With HSE06-D3(BJ) on r2SCAN+rVV10 geometries, we obtain for one H atom on suspended 1H-WSe2 monolayer with a closest-spaced top–bottom pair of Se vacancies (remark: r2SCAN+rVV10 missed the one such barrier measured; only between two bound sites, not for getting free; partly strain, at r2SCAN+rVV10's lattice constant) a through-sheet diffusion barrier measured from the landing position of 0.51 eV.

Calculations on the reaction Rh(acac)* + O* → Rh* + CH3C(O)2CHC(CH3)O* on Rh(100) (acac: acetylacetonate) with r2SCAN+rVV10//rev-vdW-DF2 (remark: this method puts whole depositions too far uphill) yield a ΔE_rxn (species adsorbed separately) of 0.72 eV.

Calculations on a Ga atom (bonded to 6 O; 3.46 Å from the defect) at an O vacancy holding one H (charge +1; as H on metal; the missing O was bonded to 3 Ga; nearest metals Ga at 1.9 Å, Ga at 1.9 Å, Ga at 2.2 Å, Ga at 3.2 Å and Ga at 3.4 Å) in amorphous-phase Ga2O3 with LAK on r2SCAN geometries (remark: such values missed their lab check; a learned potential made the glass) yield a ⁷¹Ga quadrupole coupling C_Q (eQV_zz/h) of -16.0 MHz.

Calculations on a surface Y atom (bonded to 6 O, and to Cl of the adsorbate; 0.9 Å below the adsorbate-free surface's top heavy atom) beside reacted MoO2Cl2 (split into ClMoO2 (on O and Y) and Cl (on Y)) on OH-terminated bixbyite Y2O3(111) with a bridging OH density of 3.1 nm⁻² (adsorbed at an areal density of 0.52/nm²) with PBEsol ΔSCF on r2SCAN+rVV10 geometries (remark: its lab check passed, but had no case like this; its calibration, in a metal, may not carry over; other products may be lower; less sure for a transition metal in a compound) yield an Y 3d5/2 binding energy (referenced to the vacuum level of the adsorbate-free surface, calibrated to one measured line) of 160.35 eV.

Calculations on the band of the Si-O stretch of OH bonded to Si (mixed with the bend of OH bonded to Si; motion of the slab's own bonds; 8 modes per cell) at the reacting site after the step O-MoOCl3* + H2O → O-MoOCl2(OH)* + HCl (earlier: MoOCl4 binds at O-H and loses Cl as HCl) on (101)-oriented alpha-cristobalite SiO2 with 4.9 Q3 Si-OH surface sites per nm² (lateral cell size 1.6 nm²) with DFT-PBEsol (remark: not checked against measurements; the product may have lower forms; rough, from few k-points) yield a sum of the two in-plane components of the infrared intensity per cell of 1500 km/mol.

Calculations on a Zn atom (neighbours O at 1.97, 1.99, 2.27 and 2.29 Å; H at 1.64 Å; nearest metal Ga at 2.87 Å; 1.64 Å from the defect) at interstitial H (charge -1; as H on metal; nearest metals Zn at 1.6 Å, Zn at 1.7 Å, In at 2.9 Å, In at 2.9 Å and Zn at 3.0 Å) in a-In–Ga–Zn–O with cation ratio In:Ga:Zn = 1:1:4 with LAK on r2SCAN geometries (remark: such values missed their lab check; a learned potential made the glass; usually not the lowest form at this charge; the sign means little, as η is near 1) yield a ⁶⁷Zn quadrupolar coupling constant C_Q of -21.2 MHz and an EFG tensor asymmetry of 0.99.

With HSE06 on r2SCAN geometries, we obtain for an O atom (bonded to 1 Ga and 2 Zn at 1.82 to 1.97 Å) in a-In–Ga–Zn–O with cation ratio In:Ga:Zn = 1:3:6 (quenched structure 6, no defects) (remark: such values missed their lab check; a learned potential made the glass; the sign means little, as η is near 1) a ¹⁷O quadrupole coupling C_Q (eQV_zz/h) of -4.79 MHz.

Calculations on O_i at the C-terminated core of the 30° Shockley partial of a basal-plane dislocation in SiC (space group P63mc, hexagonal) (4H polytype, Burgers vector 1/3⟨1-100⟩, line along ⟨11-20⟩, glide plane (0001), core structure: glide set, with its core atoms paired along the line, one defect per 12.3 Å of line) with DFT-r2SCAN yield an O nearest-neighbour distance at the dislocation core (q = 0) of 1.75 Å, a Loewdin partial charge of the oxygen atom at the dislocation core, for overall defect charge 0 of -0.73 e, a distance from the dislocation core center to the most stable site, q = 0 of 0.6 Å and an excess Voronoi cell volume in the defect-free core at its preferred segregation site (charge state 0) of 0.7 %.

Calculations on the transition state of the gas-phase ligand exchange Cu(dmap)2 + BCl3 → Cu(dmap)Cl + BCl2OCH(CH2N(CH3)2)(CH3) (doublet path; dmap: 1-dimethylamino-2-propoxide) with ωB97X-D3(BJ) yield a bond-breaking Cu···N distance of 2.12 Å, a Mayer bond index of the breaking Cu···N bond of 0.38, a bond-breaking B···Cl distance of 2.51 Å, a Mayer bond index of the breaking B···Cl bond of 0.31, an incipient Cu–Cl bond distance of 2.27 Å and a Mayer bond order of the developing copper–chlorine bond of 0.72.

Calculations on an In atom (bonded to 6 O at 2.08 to 2.39 Å) in a-In–Ga–Zn–O with cation ratio In:Ga:Zn = 1:4:1 (quenched structure 8, no defects) with DFT-r2SCAN (remark: such values missed their lab check, which had only other elements; a learned potential made the glass; the sign means little, as η is near 1) yield an indium-115 quadrupolar coupling C_Q of -182 MHz and an EFG tensor asymmetry of 0.99.

Calculations on interstitial C in Ta2N (space group P-31m) (another low site, C takes a site of N and pushes that atom out, C next to 6 Ta, host N displaced off the lattice sites, 0.04 Å from the nearest ideal N site) with DFT-r2SCAN yield a lowest of the three local vibrational mode energies of C (host atoms fixed) of 83 meV, an intermediate ħω of the three localized C modes in a rigid host lattice of 86 meV and a highest of the three localised-mode energies of carbon (frozen host) of 87 meV.

With r2SCAN+rVV10, we obtain for the polar Pca2₁ phase of Hf0.75Zr0.25O2 with 12.5 cat.% Y and compensating vacancies on 3.12% of O sites (zero stress, one Hf21Zr7Y4O62 SQS supercell, coherent switching path through the t-phase) (remark: not checked against measurements) a polarization reversal barrier of 35.1 meV per formula unit, an E_reversed − E_initial (dopants fixed in place) of 32.4 meV per formula unit and a P_s = ΔP/2 along the c axis of 37.0 μC cm⁻².

With r2SCAN+rVV10, we obtain for one Ar atom on free-standing pristine monolayer InSe (at the transition state for passing through) a rim widening, average in-plane displacement of the nearest In atoms away from the permeant of 0.32 Å and a rim widening, average in-plane displacement of the nearest Se atoms away from the permeant of 0.44 Å.

Calculations on a Xe atom (bonded to 2 F) of intact adsorbed XeF2 on hydroxylated anatase TiO2(001), with 4.7 terminal OH per nm² (coverage 0.78 per nm²) with PBEsol ΔSCF on r2SCAN+rVV10 geometries (remark: its lab check passed, but had no case like this; the real surface's full reconstruction is left out; at best metastable, as a reacted form is lower; less sure, as electrons probably drifted into a level that the hole pulls down) yield a Xe 3d5/2 binding energy (referenced to the vacuum level of the adsorbate-free surface, calibrated to one measured line) of 677.84 eV.

With DFT-r2SCAN, we obtain for vacancy-mediated Ni diffusion in NbB2 (space group P6/mmm, hexagonal) (substituting for Nb, as a complex with a vacant Nb site) (remark: this method missed its lab check; the ideal crystal is unstable in this method) a Q at fixed vacancy concentration of 4.75 eV.

Calculations on a free-standing Hf0.5Zr0.5O2 slab (parent phase: monoclinic P21/c, orientation: (001), cation layers: 6) (planes alternating Hf and Zr, 2×1 in-plane supercell, unpassivated, 2 Sm substituting Hf plus 1 O vacancy per 53 Å² surface cell, dopants in the top cation layer at the lower-vacuum-level face of the undoped film) with r2SCAN+rVV10 (remark: not checked against measurements) yield a mean change on doping in the bond vectors of cation layer 1, counted from the face with the higher vacuum level before doping of 0.01 Å, a mean change on doping in the bond vectors of cation layer 2, counted from the face with the higher vacuum level before doping of 0.03 Å, a mean change on doping in the bond vectors of cation layer 3, counted from the face with the higher vacuum level before doping of 0.06 Å, a mean change on doping in the bond vectors of cation layer 4, counted from the face with the higher vacuum level before doping of 0.11 Å, a mean change on doping in the bond vectors of cation layer 5, counted from the face with the higher vacuum level before doping of 0.25 Å and a mean change on doping in the bond vectors of cation layer 6, counted from the face with the higher vacuum level before doping of 0.84 Å.